DFT results

When Li2MgCdSb2 in P-4m2, no. 115 is calculated with a calculation of effective masses (r²SCAN on HSE06's structure, without spin-orbit coupling), the direction-averaged hole mass is 0.38 mₑ, the DOS effective mass of electrons m_de is 0.34 mₑ, the m*_e along the lightest axis is 0.22 mₑ, the maximum directional electron effective mass is 0.44 mₑ, the splitting between the lowest and next conduction bands at the conduction band minimum is 0.15 eV and the density of states effective mass of holes m_dh is 0.96 mₑ. When HgZn4Te5 in Imm2, no. 44 (temperature: 300, bands: hse06, carriers: electrons, doping: 19) is calculated with r²SCAN's bands fitted to HSE06's (with spin-orbit coupling), the band gap used in the calculation (HSE06 with spin-orbit coupling) is 1.40 eV. We ran r²SCAN on ZrPdSn in F-43m and found that its CBM effective mass is 0.58 mₑ. When LaMgPb in I4/mmm, no. 139 is calculated with r²SCAN, the ΔE_f is -0.62 eV atom⁻¹. When NaSrP in P-62m is calculated with G0W0 from r²SCAN, the calculated difference between the direct and fundamental G0W0 band gaps without excitonic effects is 0.00 eV. When SrCdBiH in P63mc, no. 186 (element: Sr) is calculated with PET-OMAD, harmonic, on a structure that the potential relaxed and DFT didn't, the minimum optical mode frequency at Γ from a machine-learning force field (MLFF, imaginary modes negative) is 38 cm^-1, the MLIP highest zone-center phonon frequency without the non-analytical correction is 1220 cm^-1, the minimum phonon frequency over cell-doubling q-points with a machine-learned interatomic potential (negative values denote imaginary frequencies) is 26 cm^-1, the largest imaginary phonon frequency from a machine-learning potential (given as negative, 0 if none) is 0 cm^-1, the maximum phonon frequency (machine-learning potential) is 1220 cm^-1 and the MLIP-predicted mean phonon wavenumber is 241 cm^-1. We ran r²SCAN on PtSbP in P213, no. 198 and found that its CBM effective mass is 1.27 mₑ. We ran r²SCAN on MoMn2B4 in Immm, no. 71 and found that its ρ is 6.92 g/cm3, its energy relative to competing phases is 12 meV/atom, its cohesive energy is 5.71 eV atom⁻¹ and its Fermi-level density of states is 0.32 per eV per atom. When Cr3GeC in Cmcm is calculated with PBEsol, the ΔE_f is -0.13 eV atom⁻¹. We ran r²SCAN with spin-orbit coupling on WOI4 in I4/m, no. 87 and found that its energy gap at the r²SCAN level with spin–orbit interaction is 0.00 eV and its r2SCAN topological gap is 0.00 eV. We ran G0W0 with the Bethe-Salpeter equation (from r²SCAN) on CsInSiF6 in F-43m, no. 216 and found that its lowest direct excitonic transition energy from G₀W₀ and the Bethe–Salpeter equation is 7.01 eV and its calculated binding energy of the exciton associated with the optical gap is 1.56 eV. When Tl2HgSnS4 in I-42m, no. 121 is calculated with HSE06 with spin-orbit coupling, the overall single-axis fraction of the CBM spin texture (HSE06) is 50 %, the difference between the minimum direct gap and the fundamental gap (HSE06+SOC) is 0.00 eV and the valley splitting Δ_v of the valence band edge at the HSE06 level is 0.000 meV. We ran r²SCAN, averaged at 300 K on Cu3PSe4 in Pmn21 and found that its direction-averaged hole mass is 0.68 mₑ. We ran linear response in PBEsol on RaSr2Ca in Fm-3m and found that its electron-phonon coupling constant λ is 0.20. We ran r²SCAN on KBeSb in P-6m2 and found that its magnetic moment per atom is 0.00 μB per atom. We ran G0W0 from r²SCAN (with r²SCAN's spin-orbit coupling added) on IrTe6Cl3 in R-3c and found that its calculated G0W0+SOC direct band gap is 1.76 eV and its calculated E_g,dir − E_g (G0W0+SOC) is 0.23 eV.